Computed values

With r2SCAN meta-GGA, we obtain for Ca3Ag2Zn [P4/mmm, tetragonal] (remark: metallic, and in good metals electrons carry most of the heat) an electronic thermal conductivity from the Wiedemann–Franz law at 300 K of 43 W m-1 K-1, a bulk modulus divided by modulus of rigidity of 2.35, a P-wave velocity VP of 3.70 km/s, a sound velocity vT (shear mode) of 1.93 km/s, a Debye velocity of 2.16 km/s, a Debye temperature of 220 K and a minimum lattice thermal conductivity κ_min of 0.49 W m-1 K-1.
With r2SCAN meta-GGA, we obtain for YZn10Al2 [Fmmm, orthorhombic] (remark: metallic, and in good metals electrons carry most of the heat) an electronic thermal conductivity from the Wiedemann–Franz law at 300 K of 41 W m-1 K-1, a bulk modulus divided by modulus of rigidity of 1.59, a P-wave velocity VP of 5.06 km/s, a sound velocity vT (shear mode) of 2.96 km/s, a Debye velocity of 3.29 km/s, a Debye temperature of 392 K and a minimum lattice thermal conductivity κ_min of 0.98 W m-1 K-1.
With r2SCAN meta-GGA, we obtain for Sc4Ag3Au [P4/mmm] (remark: metallic, and in good metals electrons carry most of the heat) an electronic contribution to the thermal conductivity (WF law, PBEsol, 300 K) of 25 W m-1 K-1, a bulk modulus divided by modulus of rigidity of 2.62, a P-wave velocity VP of 4.42 km/s, a sound velocity vT (shear mode) of 2.22 km/s, a Debye velocity of 2.49 km/s, a Debye temperature of 274 K and a minimum lattice thermal conductivity κ_min of 0.67 W m-1 K-1.
With r2SCAN meta-GGA, we obtain for sudburyite (PdSb) (remark: metallic, and in good metals electrons carry most of the heat) an electronic thermal conductivity from the Wiedemann–Franz law at 300 K of 50 W m-1 K-1, a bulk modulus divided by modulus of rigidity of 3.47, a P-wave velocity VP of 4.17 km/s, a sound velocity vT (shear mode) of 1.90 km/s, a Debye velocity of 2.14 km/s, a Debye temperature of 233 K and a minimum lattice thermal conductivity κ_min of 0.59 W m-1 K-1.
Calculations on Au2In [I4/mmm, tetragonal] with r2SCAN meta-GGA (remark: metallic, and in good metals electrons carry most of the heat) yield an electronic thermal conductivity from the Wiedemann–Franz law at 300 K of 82 W m-1 K-1, a bulk modulus divided by modulus of rigidity of 9.14, a P-wave velocity VP of 2.79 km/s, a sound velocity vT (shear mode) of 0.86 km/s, a Debye velocity of 0.98 km/s, a Debye temperature of 109 K and a minimum lattice thermal conductivity κ_min of 0.35 W m-1 K-1.
Calculations on Li4Ba [P63/mmc] with r2SCAN meta-GGA (remark: metallic, and in good metals electrons carry most of the heat) yield an electronic thermal conductivity from the Wiedemann–Franz law at 300 K of 15 W m-1 K-1, a bulk modulus divided by modulus of rigidity of 2.08, a P-wave velocity VP of 3.24 km/s, a sound velocity vT (shear mode) of 1.76 km/s, a Debye velocity of 1.96 km/s, a Debye temperature of 186 K and a minimum lattice thermal conductivity κ_min of 0.38 W m-1 K-1.
Calculations on LaPdSi [P63/mmc] with r2SCAN meta-GGA (remark: metallic, and in good metals electrons carry most of the heat) yield an electronic contribution to the thermal conductivity (WF law, PBEsol, 300 K) of 13 W m-1 K-1, a bulk modulus divided by modulus of rigidity of 2.98, a P-wave velocity VP of 4.55 km/s, a sound velocity vT (shear mode) of 2.19 km/s, a Debye velocity of 2.47 km/s, a Debye temperature of 260 K and a minimum lattice thermal conductivity κ_min of 0.62 W m-1 K-1.
Calculations on ZrSi2 [P6222, hexagonal] with r2SCAN meta-GGA (remark: metallic, and in good metals electrons carry most of the heat) yield an electronic thermal conductivity from the Wiedemann–Franz law at 300 K of 28 W m-1 K-1, a bulk modulus divided by modulus of rigidity of 1.32, a P-wave velocity VP of 7.46 km/s, a sound velocity vT (shear mode) of 4.58 km/s, a Debye velocity of 5.06 km/s, a Debye temperature of 590 K and a minimum lattice thermal conductivity κ_min of 1.4 W m-1 K-1. Experimentally, ZrSi2 (Cmcm) has a Debye temperature of 678 K.
Calculations on TiIn [P4/mmm, tetragonal] with r2SCAN meta-GGA (remark: metallic, and in good metals electrons carry most of the heat) yield an electronic thermal conductivity from the Wiedemann–Franz law at 300 K of 45 W m-1 K-1, a bulk modulus divided by modulus of rigidity of 1.65, a P-wave velocity VP of 4.94 km/s, a sound velocity vT (shear mode) of 2.86 km/s, a Debye velocity of 3.18 km/s, a Debye temperature of 352 K and a minimum lattice thermal conductivity κ_min of 0.82 W m-1 K-1.
Calculations on AuIn2 [Fm-3m, cubic] with r2SCAN meta-GGA (remark: metallic, and in good metals electrons carry most of the heat) yield an electronic thermal conductivity from the Wiedemann–Franz law at 300 K of 94 W m-1 K-1, a bulk modulus divided by modulus of rigidity of 3.10, a P-wave velocity VP of 3.11 km/s, a sound velocity vT (shear mode) of 1.48 km/s, a Debye velocity of 1.66 km/s, a Debye temperature of 173 K and a minimum lattice thermal conductivity κ_min of 0.41 W m-1 K-1. In the lab, AuIn2 (Fm-3m) shows a Debye temperature of 187 K.
Calculations on Ca2Pt3ZnSi4 [P-4m2, tetragonal] with r2SCAN meta-GGA (remark: metallic, and in good metals electrons carry most of the heat) yield an electronic thermal conductivity from the Wiedemann–Franz law at 300 K of 30 W m-1 K-1, a bulk modulus divided by modulus of rigidity of 2.87, a P-wave velocity VP of 4.79 km/s, a sound velocity vT (shear mode) of 2.34 km/s, a Debye velocity of 2.63 km/s, a Debye temperature of 302 K and a minimum lattice thermal conductivity κ_min of 0.78 W m-1 K-1.
Calculations on SrRh2Sn2 [I4/mmm] with r2SCAN meta-GGA (remark: metallic, and in good metals electrons carry most of the heat) yield an electronic thermal conductivity from the Wiedemann–Franz law at 300 K of 41 W m-1 K-1, a bulk modulus divided by modulus of rigidity of 2.13, a P-wave velocity VP of 4.16 km/s, a sound velocity vT (shear mode) of 2.23 km/s, a Debye velocity of 2.49 km/s, a Debye temperature of 262 K and a minimum lattice thermal conductivity κ_min of 0.60 W m-1 K-1.